Simulation summary

[r2SCAN+rVV10] PbInF7 (P-1, no. 2): formation energy per atom = -2.4 eV per atom
[r2SCAN+rVV10] ilmenite-type CuVO3 (R-3, no. 148): mean atomic volume = 10 Å^3/atom
[r2SCAN+rVV10] NiS2 (C2/c), (001) surface, no spin: γ_surf = 0.7 J m⁻²
[B3LYP-D3(BJ) saddle energies with OrbMol vibrations in transition-state theory and a hole-coating simulation] GeF(OEt)3, 200 °C: log₁₀(exposure to coat the hole/(Pa·s)) = 5.90, log₁₀ of the coated fraction of the slower-reacting surface = -0.85
[r2SCAN] Zn2Ti4N3 (P-3m1, no. 164): magnetic moment = 0.0 μB/atom
[HSE (32% exact exchange)] Al43In5N48 containing sulfur as an impurity: excess energy over the unstrained binary constituents = 57 meV per cation
[our DFT code (PBEsol)] configuration 982193 of the +1 charge state of the defect formed in silicon by removing 1 host atom(s) and introducing 3 hydrogen atom(s): energy referenced to the starting point = -2.23 eV
[r2SCAN] Ni3Zn2Ge2 (R-3m, no. 166): formation energy per atom = -0.2 eV per atom
[r2SCAN] MgCuAl2 (Cmcm): mass density = 3.63 g cm⁻³, signed distance to the hull of all other phases (positive above) = -27 meV per atom, E_coh per atom = 3.39 eV per atom, electronic density of states at the Fermi level N(E_F) = 0.27 per eV per atom
[r2SCAN] CoRhO3 (01-12) (R-3, no. 148), nonmagnetic calculation: γ_surf = 1.7 J m⁻²
[VASP (HSE06 on PBE+U geometries)] Al14Ga22N36 containing calcium as an impurity: trap energy measured from the top of the valence band = 0.9727 eV, classical barrier for hole capture = 0.112 eV, log10 of the hole-capture rate coefficient = -6.61 cm³/s, T_peak (DLTS) = 438 K
[r2SCAN+rVV10] Ba3BiO (Pm-3m): mean atomic volume = 32 Å^3/atom
[r2SCAN] ZrCuAl5 (P4/mmm, no. 123), helium in an interstitial position: binding energy E_b of one inserted He atom = -1.41 eV, relaxation volume Ω_rel of an interstitial helium atom = 5.7 Å^3, change in total magnetic moment of the cell on adding one He atom = 0.00 μ_B
[BEEF-vdW] K2ZrAs2 (P-3m1, no. 164): mass density = 3.07 g cm⁻³, electronic density of states at the Fermi level N(E_F) = 0.40 per eV per atom
[r2SCAN+rVV10] hexagonal Ge8Sb2Te11: mean atomic volume = 28 Å^3/atom
[PBE] L12 Ni3Al (1 1 1): γ_surf = 1.9 J m⁻²
[VASP (HSE06, coarse mesh)] GaIn3Sb4 under −0.8% strain: bimolecular recombination coefficient B = 0.554 10⁻¹⁰ cm³/s, log10 of the direct Auger recombination coefficient for holes = -26.32 cm⁶/s, lower of the Γ–X and Γ–L valley separations = 0.238 eV
[PBEsol] AlInAs2 on +0%-strained InAs (cation first, with Ge–Ge pairs): abs(ε_barrier) = 3.50 %
[r2SCAN] Hf3P2 (Pnma), (011) surface: γ_surf = 2.0 J m⁻²
[r2SCAN+D4] BiAlO3 (R-3): calculated band gap = 3.4 eV
[r2SCAN] K3La2InO6 (C2/m, no. 12): hydrogenic donor binding energy = 41.75 meV, effective Bohr radius of a hydrogenic donor = 10.7 angstrom, static dielectric constant for point-charge screening = 16.1
[HSE06+D3] ZnIn2Te2O10 (Pbcn, no. 60): mean atomic volume = 11 Å^3/atom
[r2SCAN+rVV10] cubic antiperovskite Sr3BiN: magnetic moment = 0.0 μB/atom
[PBE] TiSb2 (I4/mcm, no. 140): magnetic moment = 0.0 μB/atom
[r2SCAN] BaNi4In (F-43m, no. 216): mass density = 8.40 g cm⁻³, E_coh per atom = 3.72 eV per atom, electronic density of states at the Fermi level N(E_F) = 0.474 per eV per atom
[r2SCAN] Lu2Pt2O7 (Fd-3m): mean atomic volume = 12 Å^3/atom
[r2SCAN+rVV10] Ce2N2Te (C2/m): mass density = 7.09 g cm⁻³, signed distance to the hull of all other phases (positive above) = 58 meV per atom, E_coh per atom = 5.93 eV per atom
[PBEsol Born-Oppenheimer dynamics with relativistic knock-on kinematics] Cd displaced from its lattice site in GaAs at −2.5% strain: minimum electron kinetic energy for displacement (E_min) = 277 keV
[r2SCAN] FeCoNi2P2 (P21/m): formation energy per atom = -0.4 eV per atom
[r2SCAN] marcasite-type OsP2: compression modulus = 223 GPa
[r2SCAN] Ca2DySi3 (Pnma, no. 62): mass density = 3.96 g cm⁻³, signed distance to the hull of all other phases (positive above) = 25 meV per atom, electronic density of states at the Fermi level N(E_F) = 0.37 per eV per atom
[r2SCAN] Na2BaZnV2O8 (P-3m1, no. 164): formation energy per atom = -2.6 eV per atom